First-principles data

Calculations on the band of the skeletal bend at Al bonded to three F and three O (mixed with the symmetric Al-F stretch of F bonded to two Al; motion of the slab's own bonds; one mode per cell) on fluorinated α-Al2O3(0001), with 15.3 bridging F per nm² (1.4 nm² cell) with rev-vdW-DF2 (remark: such values missed their lab check in r2SCAN+rVV10; less sure, as it couples to atoms that were held) yield a wave number (harmonic) of 725 1/cm.